Simulation summary

With transition-state theory on ωB97M-V//r2SCAN+rVV10, we obtain for the reaction O-H* + Mo(NtBu)2(NMe2)2 → O-Mo(NtBu)(NHtBu)(NMe2)2* (Mo(NtBu)2(NMe2)2 = bis(tert-butylimido)bis(dimethylamido)molybdenum) on monoclinic ZrO$_2$($\bar{1}$11), hydroxylated (4.5 bridging OH per nm²) (in-plane cell area 1.33 nm², pressure of the gas 10 Pa) (remark: r2SCAN+rVV10 missed its lab check on sticking probabilities; includes a rearrangement of the surface) a log10 of the rate constant from the adsorbed state in s⁻¹ at 250 °C of 8.0. With transition-state theory on rev-vdW-DF2//r2SCAN+rVV10, we obtain for the reaction [C5H7O2]* + Ru(cymene)(chd) → [C5H7O2]Ru(cymene)* + chd (Ru(cymene)(chd) = (1,3-cyclohexadiene)(p-cymene)ruthenium) at a full inhibitor layer of acetylacetone (enol) (bound by Hacac → C5H7O2* + ½ H2; 2.5 per nm²) on bare Ru(0001) (1.57 nm² cell, gas at 10 Pa) (remark: not checked against measurements; from a constrained structure, not a true saddle; the products lie above the transition state; with estimated vibrations) a log10 of the rate constant from the adsorbed state in s⁻¹ at 250 °C of -9.9. With transition-state theory on rev-vdW-DF2//r2SCAN+rVV10, we obtain for the reaction [C2H5S]* + MoO2Cl2 → Cl* + [C2H5S]MoO2Cl* at a full inhibitor layer of ethanethiol (bound by EtSH → C2H5S* + ½ H2; 5.9 per nm²) on bare Mo(110) slab (in-plane cell area 1.54 nm², pressure of the gas 10 Pa) (remark: not checked against measurements; from a constrained structure, not a true saddle; its electronic state is in doubt; the adsorbed precursor is ionized, so this holds only at about one per cell; the top may be a constrained point on the way into the layer; with estimated vibrations) a log10 of the rate constant from the adsorbed state in s⁻¹ at 400 °C of 0.6. With transition-state theory on HSE06-D3(BJ)//r2SCAN+rVV10, we obtain for the reaction N-[C4H8O]* + Hf(NMe2)4 → N-Hf(NMe2)3* + [C4H8O]NMe2* (Hf(NMe2)4 = tetrakis(dimethylamido)hafnium) at a full inhibitor layer of butanal (bound by butanal → C4H8O*; 0.9 per nm²) on a-Si$_3$N$_4$ with 4.3 NH$_2$/nm² and 4.3 NH/nm² (in-plane cell area 1.16 nm², pressure of the gas 10 Pa) (remark: not checked against measurements; its edge-sharing tetrahedra may be unusually reactive; one patch of a glass that a learned potential made; the slab has a lower form; with estimated vibrations) a log10 of the rate constant from the adsorbed state in s⁻¹ at 250 °C of -12.5. Calculations on the reaction O-H* + AlMe2(OiPr) → O-AlMe(OiPr)* + CH4 (AlMe2(OiPr) = isopropoxodimethylaluminium) at a full inhibitor layer of acetylacetone (enol) (bound by Hacac + OH* → C5H7O2* + H2O; 3.6 per nm²), less one molecule per cell, on amorphous Al$_2$O$_3$ with 7.2 OH/nm² (in-plane cell area 1.11 nm², pressure of the gas 10 Pa) with transition-state theory on HSE06-D3(BJ)//r2SCAN+rVV10 (remark: not checked against measurements; one patch of a glass that a learned potential made; the slab has a lower form; with estimated vibrations) yield a log10 of the rate constant from the adsorbed state in s⁻¹ at 250 °C of 4.5. Calculations on the reaction Si-H* + SiMe3(NMe2) → Si-NMe2* + SiHMe3 (SiMe3(NMe2) = (dimethylamino)trimethylsilane) on Si(110) surface with each topmost Si atom capped by one hydrogen atom (in-plane cell area 1.25 nm², pressure of the gas 10 Pa) with transition-state theory on HSE06-D3(BJ)//r2SCAN+rVV10 (remark: r2SCAN+rVV10 missed its lab check on sticking probabilities; with estimated vibrations) yield a log10 of the rate constant from the adsorbed state in s⁻¹ at 250 °C of -12.7. With transition-state theory on optB88-vdW//r2SCAN+rVV10, we obtain for the reaction Ru(tmm)(CO)3 → C7H5O3Ru* + H* (by C-H scission, with the H going to the surface's N; Ru(tmm)(CO)3 = tricarbonyl(trimethylenemethane)ruthenium) on clean TiN(100) (in-plane cell area 1.16 nm², pressure of the gas 10 Pa) (remark: r2SCAN+rVV10 missed its lab check on sticking probabilities; with estimated vibrations) a log10 of the rate constant from the adsorbed state in s⁻¹ at 250 °C of -3.4. With transition-state theory on rev-vdW-DF2//r2SCAN+rVV10, we obtain for the reaction ethanedithiol → C2H5S2* + H* (by S-H scission; ethanedithiol = 1,2-ethanedithiol) on amorphous HfO2 with 6.7 OH per nm² (1.19 nm² cell, gas at 10 Pa) (remark: this method missed its lab check on sticking probabilities; one patch of a glass that a learned potential made; with estimated vibrations) a log10 of the rate constant from the adsorbed state in s⁻¹ at 250 °C of 10.1. Calculations on the reaction O-H* + Ru(dmbd)(CO)3 → O-Ru(CO)3(dmbd·H)* (Ru(dmbd)(CO)3 = tricarbonyl(2,3-dimethylbutadiene)ruthenium) at a full inhibitor layer of acetic acid (bound by AcOH + OH* → C2H3O2* + H2O; 0.7 per nm²) on methyl-functionalized amorphous SiO$_2$ (model of SiOCH) with 2.8 Si-CH$_3$/nm² and 1.4 OH/nm² (in-plane cell area 1.45 nm², pressure of the gas 10 Pa) with transition-state theory on HSE06-D3(BJ)//r2SCAN+rVV10 (remark: not checked against measurements; an unconfirmed saddle; one patch of a glass that a learned potential made; the slab may have a lower form; with estimated vibrations) yield a log10 of the rate constant from the adsorbed state in s⁻¹ at 250 °C of -11.6. With transition-state theory on optB88-vdW//r2SCAN+rVV10, we obtain for the reaction Ru(EtCp)2 → Ru(EtCp)* + EtCp* (Ru(EtCp)2 = bis(ethylcyclopentadienyl)ruthenium) at a full inhibitor layer of aniline (bound by aniline → C6H6N* + ½ H2; 2.0 per nm²), less one molecule per cell, on bare Co(0001) slab (in-plane cell area 1.47 nm², pressure of the gas 10 Pa) (remark: not checked against measurements; from a constrained structure, not a true saddle; the top may be a constrained point on the way into the layer; with estimated vibrations) a log10 of the rate constant from the adsorbed state in s⁻¹ at 250 °C of 7.4. Calculations on the reaction Ru(tmm)(CO)3 → Ru(tmm)(CO)2* + CO (Ru(tmm)(CO)3 = tricarbonyl(trimethylenemethane)ruthenium) at a full inhibitor layer of ethanol (bound by EtOH + OH* → C2H5O* + H2O; 4.1 per nm²), less one molecule per cell, on amorphous TiO$_2$ with 4.1 OH/nm² (in-plane cell area 1.46 nm², pressure of the gas 10 Pa) with transition-state theory on optB88-vdW//r2SCAN+rVV10 (remark: not checked against measurements; an unconfirmed saddle; one patch of a glass that a learned potential made; with estimated vibrations) yield a log10 of the rate constant from the adsorbed state in s⁻¹ at 250 °C of -2.5. Calculations on the reaction [C2H3O2]* + Ru(EtCp)2 → EtCp* + [C2H3O2]Ru(EtCp) (Ru(EtCp)2 = bis(ethylcyclopentadienyl)ruthenium) at a full inhibitor layer of acetic acid (bound by AcOH + OH* → C2H3O2* + H2O; 3.4 per nm²), less one molecule per cell, on amorphous WO3 with 4.1 OH per nm² (a model of tungsten's native oxide) (1.46 nm² cell, gas at 10 Pa) with transition-state theory on optB88-vdW//r2SCAN+rVV10 (remark: not checked against measurements; a higher saddle may lie on the way; an inhibitor lifts off the surface, over an unknown barrier; from a constrained structure, not a true saddle; its electronic state is in doubt; may be too low, as electrons probably enter the slab's coarsely sampled conduction band; one patch of a glass that a learned potential made; with estimated vibrations) yield a log10 of the rate constant from the adsorbed state in s⁻¹ at 250 °C of -9.5. With transition-state theory on rev-vdW-DF2//r2SCAN+rVV10, we obtain for the reaction Hf(NMe2)4 → Hf(NMe2)3* + NMe2* (Hf(NMe2)4 = tetrakis(dimethylamido)hafnium) at a full inhibitor layer of ethanol (bound by EtOH → C2H5O* + ½ H2; 4.7 per nm²), less one molecule per cell, on bare Cu(111) (1.48 nm² cell, gas at 10 Pa) (remark: not checked against measurements; an unconfirmed saddle; the inhibitors move aside, over an unknown barrier; with estimated vibrations) a log10 of the rate constant from the adsorbed state in s⁻¹ at 250 °C of 3.9. Calculations on the reaction HfCl4 → HfCl3* + Cl* at a full inhibitor layer of 1,3-diisopropylimidazol-2-ylidene (bound by IiPr → C9H15N2* + ½ H2; 1.3 per nm²), less one molecule per cell, on bare W(110) slab (in-plane cell area 1.48 nm², pressure of the gas 10 Pa) with transition-state theory on optB88-vdW//r2SCAN+rVV10 (remark: not checked against measurements; from a constrained structure, not a true saddle; with estimated vibrations) yield a log10 of the rate constant from the adsorbed state in s⁻¹ at 250 °C of 7.8. Calculations on the reaction BuSH → C4H9S* + H* (by C-H scission; BuSH = butanethiol) on clean TiC(100) (in-plane cell area 1.21 nm², pressure of the gas 10 Pa) with transition-state theory on optB88-vdW//r2SCAN+rVV10 (remark: r2SCAN+rVV10 missed its lab check on sticking probabilities; with estimated vibrations) yield a log10 of the rate constant from the adsorbed state in s⁻¹ at 250 °C of 1.5. With transition-state theory on rev-vdW-DF2//r2SCAN+rVV10, we obtain for the reaction BuSH → C4H8* + HS* + H* (in which further bonds part too; BuSH = butanethiol) on clean CoSi$_2$(111) terminated by a Si-Co-Si trilayer (in-plane cell area 1.10 nm², pressure of the gas 10 Pa) (remark: this method missed its lab check on sticking probabilities; a structure isn't fully relaxed; with estimated vibrations) a log10 of the rate constant from the adsorbed state in s⁻¹ at 250 °C of 4.2. Calculations on the reaction Ru(tmm)(CO)3 → Ru(tmm)(CO)2* + CO* (Ru(tmm)(CO)3 = tricarbonyl(trimethylenemethane)ruthenium) at a full inhibitor layer of acetylacetone (enol) (bound by Hacac → C5H7O2* + H*; 2.6 per nm²) on clean (001) surface of C54-type TiSi$_2$ (in-plane cell area 1.57 nm², pressure of the gas 10 Pa) with transition-state theory on optB88-vdW//r2SCAN+rVV10 (remark: not checked against measurements; a higher saddle may lie on the way; from a constrained structure, not a true saddle; the inhibitors move aside, over an unknown barrier; the slab has a lower form; with estimated vibrations) yield a log10 of the rate constant from the adsorbed state in s⁻¹ at 250 °C of -13.4. Calculations on the reaction [C6H6N]* + Ru(tmm)(CO)3 → [C6H6N]Ru(tmm)(CO)2* + CO (Ru(tmm)(CO)3 = tricarbonyl(trimethylenemethane)ruthenium) at a full inhibitor layer of aniline (bound by aniline + OH* → C6H6N* + H2O; 3.9 per nm²), less one molecule per cell, on amorphous Ta$_2$O$_5$ with 4.7 OH/nm² (in-plane cell area 1.27 nm², pressure of the gas 10 Pa) with transition-state theory on rev-vdW-DF2//r2SCAN+rVV10 (remark: not checked against measurements; from a constrained structure, not a true saddle; one patch of a glass that a learned potential made; the slab has a lower form; with estimated vibrations) yield a log10 of the rate constant from the adsorbed state in s⁻¹ at 250 °C of -10.8. Calculations on the reaction butanal → C4H7O* + H* (by C-H scission) on Cu$_2$O(100) slab with 5.6 bridge-bonded OH per nm² (native Cu oxide model) (in-plane cell area 1.43 nm², pressure of the gas 10 Pa) with transition-state theory on optB88-vdW//r2SCAN+rVV10 (remark: r2SCAN+rVV10 missed its lab check on sticking probabilities; with estimated vibrations) yield a log10 of the rate constant from the adsorbed state in s⁻¹ at 250 °C of -2.9.